{"compound": "TaRu", "space_group": "P2/m", "method": "r²SCAN", "E_form [eV/atom]": -0.43}
{"compound": "Y₂ThNi₂", "space_group": "C2/m", "method": "r²SCAN", "magnetic moment [μB/atom]": 0.00}
{"compound": "Tb₂Br₃ (terbium sesquibromide)", "space_group": "C2/m", "method": "r²SCAN+rVV10", "theoretical density [g/cc]": 6.29, "decomposition energy ΔEd (compound minus competing phases) [meV per atom]": -16}
{"compound": "Ti₂Ag₂C", "space_group": "R-3m", "method": "r²SCAN", "bulk modulus B [GPa]": 123}
{"compound": "BiCrO₃ (bismuth chromite)", "space_group": "R3c", "method": "r²SCAN", "shear modulus [GPa]": 76, "E [GPa]": 193}
{"compound": "GeS₂ (germanium disulphide)", "space_group": "I-43m", "method": "HSE06", "computed minimum direct energy gap [eV]": 3.73}
{"compound": "NaWO₃", "space_group": "P4/mbm", "method": "r²SCAN", "E_form [eV/atom]": -2.29}
{"compound": "Ca₃YbS₄", "space_group": "Pmmm", "method": "r²SCAN", "theoretical density [g/cc]": 3.86, "decomposition energy ΔEd (compound minus competing phases) [meV per atom]": 8, "cohesive energy (E_coh) [eV/atom]": 4.96}